Computed values

[TASK on r2SCAN geometries] 3C-SiC:Ga (F-43m, [Ga] = 3.0×10²¹ cm⁻³, 6.25% of C sites), periodic array of neutral dopants, at the undoped r2SCAN lattice, no spin-orbit coupling (remark: not checked against measurements; its carriers are neither clearly free nor bound; the valence band edge is ill-defined): calculated mean energy of the minority-spin Ga p level in the gap (above the valence band edge) = 0.98 eV, calculated bottom of the minority-spin Ga p level in the gap (above the valence band edge) = 0.55 eV, calculated top of the minority-spin Ga p level in the gap (above the valence band edge) = 1.42 eV, filling of the minority-spin Ga p level in the gap = 83 %, share on Ga of the minority-spin Ga p level in the gap = 32 %
[r²SCAN] amorphous In-Ga-Zn oxide (In:Ga:Zn = 5:1:3), O atom (bonded to 2 In and 1 Ga at 1.86 to 2.24 Å), defect-free, quenched sample 2 (remark: such values missed their lab check; a learned potential made the glass): nuclear quadrupole coupling constant C_Q of ¹⁷O = 4.37 MHz, asymmetry ηQ of the quadrupole coupling tensor = 0.42
[r2SCAN+SOC + a Boltzmann size-effect model] HfNi2Si2 (I4/mmm), averaged over orientations, single crystal with fully diffuse surfaces (remark: not checked against measurements; its bulk resistivity comes from a calculation that missed its lab check): thin-film resistivity at 295 K and 5 nm thickness = 23.5 micro-ohm cm, thin-film resistivity at 295 K and 10 nm thickness = 18.4 micro-ohm cm, thin-film resistivity at 295 K and 20 nm thickness = 15.7 micro-ohm cm, thin-film resistivity at 295 K and 50 nm thickness = 14.1 micro-ohm cm
[GGA-PBEsol] wurtzite AlN alloyed with Zn and Zr at 16.7% and 16.7% of the cation sites, respectively, (0001) film at -2% biaxial strain, one quasi-random Al32Zn8Zr8N48 cell, single domain (remark: the same calculation in r2SCAN+rVV10 missed its lab check): piezoelectric modulus d33,f of a laterally clamped film along the surface normal = 5.82 pm/V
[r2SCAN+rVV10] NEt3 adsorbed on W(110), with half a layer of O in threefold hollows (2×1), coverage 0.88 per nm², intact (remark: not checked against measurements): E_ads (negative for stable adsorption) = -0.91 eV
[r2SCAN+rVV10//rev-vdW-DF2] reaction Mo(acac)3(g) + 0.4688 AlH3(N(CH3)3)(g) → Mo(s) + 0.4688 AlH3(g) + 51/16 CH2CCHCCH(g) + 0.4688 HCN(g) + 6 H2O(g), acac: acetylacetonate (remark: this method missed its lab check, putting depositions too far uphill): ΔEel for the reaction = 16.83 eV, Gibbs free energy change at 200 °C for gaseous reactants and products each at 1 bar = 8.95 eV, Gibbs free energy change at 300 °C for gaseous reactants and products each at 1 bar = 7.47 eV, Gibbs free energy change at 400 °C for gaseous reactants and products each at 1 bar = 5.99 eV
[PBEsol ΔSCF on r2SCAN+rVV10 geometries] bare, distorted (100) surface of cubic TaN, surface Ta atom (bonded to 5 N, and to O of the adsorbate; 0.6 Å below the adsorbate-free surface's top heavy atom) beside intact adsorbed EtOH, coverage 0.65 per nm² (remark: its lab check passed, but had no case like this; the thin slab distorts; the surface is metastable, as it has a lower form; the slab is probably too thin, so it may be 0.4 eV off): binding energy offset of the tantalum 4f7/2 photoemission peak from the substrate's own peak = -0.11 eV
[RPBE ΔSCF on r2SCAN+rVV10 geometries] H/Ru(0001) (1 ML, fcc hollow), N atom (bonded to H, 2 C and Zr) of intact adsorbed Zr(NMe2)4, coverage 0.99 per nm² (remark: its lab check passed, but had no case like this; partly dissociated, with a bond stretched by over 18%; a bond of the surface opens): N 1s BE (vs. EF, one-point calibration to experiment) = 399.22 eV
[HSE06 on r2SCAN geometries] amorphous indium gallium zinc oxide with an atomic ratio of In:Ga:Zn = 2:1:1, In atom (bonded to 4 O and 1 H; to 5 O without the defect; 2.07 Å from the defect) at an O vacancy holding one H (charge -1; as H on metal; the missing O was bonded to 3 In and 1 Ga; nearest metals In at 1.8 Å, In at 2.4 Å, Ga at 2.6 Å, In at 3.5 Å and In at 3.6 Å) (remark: such values missed their lab check, which had only other elements; a learned potential made the glass; it may ionize in a larger cell; metals trap two of the electrons, and in HSE06 such forms are almost never as stable as charge +1; includes a lasting rearrangement of the glass; the sign means little, as η is near 1): ¹¹⁵In quadrupolar coupling constant C_Q = -328 MHz
[ωB97M-V//ωB97X-D3(BJ)] gaseous FeI(CO), name: carbonyliodoiron (remark: not checked against measurements; spin-contaminated): electron affinity E(optimized neutral) − E(optimized anion) = 1.47 eV
[r2SCAN with half a core hole] a-InGaZnO4 (low density, 5.24 g/cc), O atom (neighbours Ga at 1.91 Å (which has 4 O), Zn at 1.92 Å (4 O), Ga at 1.94 Å (4 O), Zn at 2.43 Å (4 O); 2.71 Å from the defect) at an O vacancy (charge +2; the missing O was bonded to 2 In and 2 Zn; nearest metals In at 2.0 Å, Zn at 2.2 Å, Zn at 2.3 Å, Ga at 3.4 Å and Ga at 3.8 Å), 1 eV broadening, energy scale calibrated to ZnO's measured peak (remark: such values missed their lab check; a learned potential made the glass; includes a lasting rearrangement of the glass): oxygen K-edge photoabsorption onset (defined by σ reaching 0.25 Mb) = 532.50 eV, center of gravity of the O K-edge absorption from 528 to 548 eV = 539.19 eV, X-ray absorption peak energy Ep (O K edge, 1st of 4 peaks) = 534.9 eV, hν at the 2nd of 4 O K-edge absorption maxima = 538.3 eV, position of the 3rd of 4 oxygen K-edge X-ray absorption peaks = 542.4 eV, photon energy of the 4th of 4 absorption maxima at the oxygen K edge = 544.7 eV
[r2SCAN ΔSCF on r2SCAN+rVV10 geometries] H-terminated Si(100)-(2×1) (one H per dimer atom), Ta atom (bonded to H and 5 Cl) of intact adsorbed TaCl5, coverage 0.85 per nm² (remark: not checked against measurements; less sure for a transition metal in a compound): Ta 4f7/2 XPS shift due to initial-state effects, relative to Ta with 5 bonded Cl neighbors in TaCl5 vapor = -0.51 eV
[r2SCAN+rVV10] vacuum-separated ZrO2 (001) slab containing 6 cation planes and constructed from the non-centrosymmetric orthorhombic structure (space group Pca2_1), polar axis c, with 2 HCl taken up on each face per 27 Å² cell, faces named by its polarization as cut (remark: not checked against measurements; the film left that phase as it relaxed, and what it became depends on the search): percent change in the distance between cation planes 1 and 2 with respect to the bulk (counting from the positively polarized surface) = -8.3 %, percent change in the distance between cation planes 2 and 3 with respect to the bulk (counting from the positively polarized surface) = 6.8 %, percent change in the distance between cation planes 3 and 4 with respect to the bulk (counting from the positively polarized surface) = -7.3 %, percent change in the distance between cation planes 4 and 5 with respect to the bulk (counting from the positively polarized surface) = 6.8 %, percent change in the distance between cation planes 5 and 6 with respect to the bulk (counting from the positively polarized surface) = -8.3 %
[ωB97M-V//ωB97X-D3(BJ)] gas-phase dissociative electron attachment e⁻ + ZnMe(GeH3) → ZnMe + GeH3⁻ (remark: not checked against measurements): thermochemical threshold Eth(0 K) = 1.27 eV
[ωB97X-D3(BJ)] gaseous ZnS, name: zinc monosulfide: interatomic distance d(Zn-S) = 2.049 Å
[ωB97X-D3(BJ)] exit-channel complex of the gas-phase Al(CH3)3 + SiH(OSiH3)3 → AlH(CH3)2 + Si(CH3)(OSiH3)3 reaction, singlet; second reactant: a molecular model of a hydride; surface modeled: silica: Si–C distance (bond formed in the reaction) = 1.84 Å, Si-C Mayer bond order (bond formed by the reaction) = 1.25
[r²SCAN] amorphous Ga2O3, O atom (bonded to 3 Ga; 3.27 Å from the defect) at interstitial H (charge -1; as a hydroxyl; nearest metals Ga at 2.3 Å, Ga at 2.5 Å, Ga at 2.6 Å, Ga at 2.9 Å and Ga at 3.2 Å) (remark: not checked against measurements; a learned potential made the glass; metals trap two of the electrons, and in HSE06 such forms are almost never as stable as charge +1; includes a lasting rearrangement of the glass; without the cell's charged background, about 0.2 eV higher per unit of positive charge; with the core hole its sign may differ): initial-state O 1s core-level shift (CLS) from the mean O binding energy in the defect-free film = -0.58 eV, initial-state chemical shift of the O 1s XPS binding energy from the same atom's defect-free value = -0.61 eV
[harmonic transition-state theory on optB88-vdW//rev-vdW-DF2] the reaction WOF* → WF* + O* on Si-terminated tetragonal WSi2(112) (remark: the same calculation in rev-vdW-DF2 missed its lab check on barriers; the surface itself rearranges): 300 °C reverse rate constant per site at unit coverages, log10(k/s⁻¹) = 2.9
[r2SCAN ΔSCF on r2SCAN+rVV10 geometries] aminated monoclinic HfO2(001) (bridging NH2: 3.8 nm⁻², bridging OH: 3.8 nm⁻²), Cl atom (in Cl3Hf; bonded to Hf; accepting an H bond from N; one of 2 alike) of the adsorbed product of the step N-H* + HfCl4 → N-HfCl3* + HCl, coverage 0.95 per nm² (remark: its lab check passed, but had no case like this; the surface is metastable, as it has a lower form; the product may have lower forms): Cl 2p3/2 binding energy (referenced to the vacuum level of the adsorbate-free surface, calibrated to one measured line) = 202.71 eV
[a collision-limit estimate on ωB97M-V//PBE0-D3(BJ)] the gas-phase reaction ZrF4(C2H4) → ZrF4 + C2H4 (remark: not checked against measurements): log10 of an upper bound on the high-pressure rate constant in s⁻¹ at 200 °C = 12.8
[LAK + defect scattering theory] zirconium disilicide (Cmcm), W on the Si site, the 4c Si site whose nearest neighbor is Si at 2.60 Å (remark: not checked against measurements): Tr(Δρ0)/(3c) (c → 0) = 126 μΩ cm per at.%
[r2SCAN on r2SCAN+rVV10 geometries] bare Pnma-NiSi(010) (shortest cell edge along b), C atom (in C4F6, which has no bond to the surface; bonded to 2 F and 2 C; one of 2 alike) of reacted octafluorocyclobutane (split into C4F6 (with no bond to the surface) and 2 × F (on Si)), coverage 0.89 per nm² (remark: the thin slab distorts; the surface is metastable, as it has a lower form; other products may be lower): ground-state QTAIM charge of C = 1.29 e
[HSE] wurtzite gallium(III) nitride (P63mc), Li on the Ga site, charge +1, spin 3/2, about Cs symmetry, nucleus: Ga with 4 N at 1.93 to 1.95 Å, 1.95 Å from the atom with the most spin (remark: a lower, rearranged state exists; the ground state is unsure): nuclear quadrupole coupling constant (NQCC) of gallium-69 = 14.6 MHz, asymmetry of the EFG tensor = 0.34, site spin magnetisation (Voronoi-cell integration) = -0.007 electrons, s-orbital spin population in the atom's PAW sphere = -0.005 electrons, l = 1 component of the spin population in the atom's PAW sphere = -0.011 electrons, d-projected spin magnetization within the atom's PAW sphere = 0.008 electrons
[HSE06 on r2SCAN+rVV10 geometries] antipolar orthorhombic (Pbca) Hf0.5Zr0.5O2 with Si on 6.25% of the cation sites, clamped to the polar phase's (001) plane at +1% biaxial strain, in its own lowest orientation, one quasi-random Hf15Zr15Si2O64 cell (remark: not checked against measurements): calculated electronic band gap (counting any defect levels) = 5.2 eV
[r2SCAN+rVV10] beta-Si3N4 (0001) (clean surface), Cl atom (bonded to Si of the surface; Cl-surface Si 2.05 Å) of the adsorbed product of the step HfCl3* → HfCl2* + Cl* (earlier: HfCl4 dissociates at its bond to Cl), coverage 0.67 per nm² (remark: the surface is metastable, as it has a lower form; the product may have lower forms): height h above the top non-H atom of the adsorbate-free slab = 1.5 Å
[HSE] isolated Cr adatom on an unsupported hBN monolayer (remark: such values missed their lab check): (+1/0) donor level above the valence band = 1.65 eV, ε(+1/0) vs. vacuum = -4.92 eV
[HSE06 on r2SCAN geometries] amorphous indium zinc oxide with an atomic In:Zn ratio of 1:3, O atom (bonded to 1 In and 3 Zn; 3.22 Å from the defect) at an O vacancy (charge 0; the missing O was bonded to 3 In and 1 Zn; nearest metals In at 2.0 Å, In at 2.0 Å, In at 2.7 Å, Zn at 2.7 Å and Zn at 2.9 Å) (remark: such values missed their lab check; a learned potential made the glass; it may ionize in a larger cell): nuclear quadrupole coupling constant C_Q of ¹⁷O = 4.50 MHz
[PBEsol on HSE06 geometries] 4H-silicon carbide (P63mc), missing C atom, 4H polytype, charge +1, spin 1/2, on the quasi-cubic site of C, about Cs symmetry, nucleus: C with 4 Si at 1.86 to 1.89 Å, 4.87 Å from the atom with the most spin, mean of 4 alike: isotropic ¹³C hyperfine coupling constant = 16.6 MHz, b(¹³C) (where A∥ = a + 2b) = 2.49 MHz, site spin magnetisation (Voronoi-cell integration) = 0.027 electrons
[scalar-relativistic ωB97M-V] single gas-phase pair of neutral I and Hf atoms, lowest electronic state found, relative to the separate atoms (remark: not checked against measurements; lacks spin-orbit coupling, which matters here): interaction energy ΔE_int at 1.1 Å = 197.3 eV, interaction energy ΔE_int at 1.2 Å = 131.9 eV, interaction energy ΔE_int at 1.3 Å = 89.32 eV, interaction energy ΔE_int at 1.4 Å = 60.89 eV, interaction energy ΔE_int at 1.5 Å = 41.32 eV, interaction energy ΔE_int at 1.6 Å = 27.48 eV
[harmonic transition-state theory on rev-vdW-DF2] SiHCl2(ads) → SiHCl(ads) + Cl(ads) on Si-terminated C54-phase TiSi2(111) (remark: this method missed its lab check on barriers): log10 kf(200 °C) in s⁻¹ = 10.8, log10 kf(300 °C) in s⁻¹ = 11.1, log10 kf(400 °C) in s⁻¹ = 11.3, 300 °C reverse rate constant per site at unit coverages, log10(k/s⁻¹) = 10.5
[a mean-field microkinetic model on optB88-vdW//rev-vdW-DF2 (worse than guessing on published processes)] thermal ALD of Ir on Ir(111) from Ir(CH2CHCHCH2)Cp, then O2, then H2, doses: 10 Pa for 2 s then 100 Pa for 10 s then 100 Pa for 10 s, with 5 s purges (remark: this model missed its lab check; the model has no sink for the precursor's carbon, so any that stays limits growth; etching; that may be false, as this functional puts deposition too far uphill; the outcome rests on a by-product's vapour pressure, which is very unsure; etching may be this functional's error): net areal density of Ir atoms added per cycle at 400 °C = -0.29 atoms/nm²
[r2SCAN-D4//ωB97X-D3(BJ)] gas-phase dissociative electron attachment e⁻ + GaH2(OEt) → GaH2⁻ + OEt (remark: not checked against measurements; a structure keeps a stray imaginary mode): thermochemical threshold Eth(0 K) = 2.68 eV